| Compound | Space group | System | Functional | Debye temperature from elastic constants [K] | expt. |
|---|---|---|---|---|---|
| cesium dibromoiodate(I) | R-3m, no. 166 | - | PBEsol+D4 | 118.7 | - |
| CdAl2SeTe3 | P1, no. 1 | - | DFT-r2SCAN | 205.0 | - |
| Ta2TiVC4 | Pmm2, no. 25 | - | DFT-PBEsol | 442.1 | - |
| LaLuH4 | P4/nmm, no. 129 | 2:2 superlattice | DFT-PBEsol | 359.6 | - |
| MgPbSn4Se3S3 | P2/m, no. 10 | - | DFT-PBEsol | 252.4 | - |
| Si4GeSn3 | R3, no. 146 | - | DFT-PBEsol | 292.4 | - |
| RbTlSiSe3 | P1, no. 1 | - | MACE-MPA-0 (machine-learned potential) | 87.70 | - |
| Ba3ZrSnPbO9 | P3m1, no. 156 | - | DFT-PBEsol | 459.0 | - |
| Ba2CaB2S6 | C2/m, no. 12 | - | DFT-PBEsol | 262.4 | - |
| HfPbO4 | Pmmm, no. 47 | - | DFT-r2SCAN | 411.6 | - |
| BaAuSn | P-6m2 | - | DFT-HSE06 | 173.4 | - |
| CuAl2AsSe2 | I-4m2, no. 119 | - | DFT-PBEsol | 317.0 | - |
| CaTaO3 | P4/mbm | - | N12 | 479.6 | - |
| ZrIrSi | Pnma, no. 62 | - | DFT-r2SCAN | 438.9 | - |
| SnPbScI7 | Cm, no. 8 | - | DFT-PBEsol | 122.3 | - |
| Li2AgBiCl6 | R3, no. 146 | - | DFT-PBEsol | 180.0 | - |
| PbCd5Te5S | R3, no. 146 | - | PET-OMAD-S (machine-learned potential) | 126.3 | - |
| CaYSe2 | P4/mmm, no. 123 | - | DFT-r2SCAN | 340.3 | - |
| Mg2CuAlSe4 | I-42m, no. 121 | - | SOGGA | 251.8 | - |
| TaWNb4 | Cmmm | - | DFT-PBEsol | 260.8 | - |
| Zr4Mo4Al3Ga | Amm2, no. 38 | - | DFT-r2SCAN | 349.4 | - |
| Hf2Mo2CN2 | Imm2, no. 44 | - | DFT-PBEsol | 496.4 | - |
| Ag4I3Cl | Pm-3m | - | vdW-DF3-opt2 | 153.3 | - |
| Mg3Sc4Rh | P4/mmm, no. 123 | - | DFT-PBEsol | 303.0 | - |
| CaWS4 | I41/a, no. 88 | - | DFT-PBEsol | 208.6 | - |
| RbNa2YCl6 | R3, no. 146 | - | DFT-r2SCAN | 185.8 | - |
| AlB2-type magnesium diboride | P6/mmm, no. 191 | - | DFT-PBEsol | 1052 | Debye temperature = 965 K (polycrystal, calorimetric) |
| ScZn2 | P6/mmm, no. 191 | - | DFT-PBEsol | 405.6 | - |
| MoGeO2 | C2/m, no. 12 | - | r²SCAN+rVV10 | 490.4 | - |
| RbSr2TaO5 | Immm, no. 71 | - | DFT-PBEsol | 393.2 | - |
| Ir2ZnAl | P4/mmm, no. 123 | - | rev-vdW-DF2 | 383.0 | - |
| TaNb3C4 | I4/mmm | - | PET-OMat-S (machine-learned potential) | 611.3 | - |